First-principles data

* (001) surface of Si-containing Ge at −3% strain and a relative Sb chemical potential of −0.12 eV: LDA surface energy γ 0.513 J m-2, surface-clearing potential -0.640 eV, surface stress (mean) 0.00274 N/m, absolute chemical potential offset from the nearest phase boundary 0.52 eV, energy of the segregated relative to the unsegregated state 0.0532 eV
* C in Si(001) at +2.4% strain under Sb at Δμ = −0.48 eV: r²SCAN surface energy γ 0.770 J m-2, surface-clearing potential -1.13 eV, surface stress (mean) 0.0752 N/m, absolute chemical potential offset from the nearest phase boundary 0.62 eV
* P in Ge(001) at +3.5% strain under Cl at Δμ = 0 eV: r²SCAN surface energy γ 0.227 J m-2, surface stress (mean) -0.0733 N/m, absolute chemical potential offset from the nearest phase boundary 0.84 eV, energy of the segregated relative to the unsegregated state -0.290 eV
* Mg2Zr3As5 [C2/m, #12]: r²SCAN, for its lowest face surface energy 0.59 J m-2, workfunction ϕ 4.17 eV
* GdNiBC [P4/nmm, #129]: r²SCAN, for its lowest face surface energy 1.37 J m-2, workfunction ϕ 2.75 eV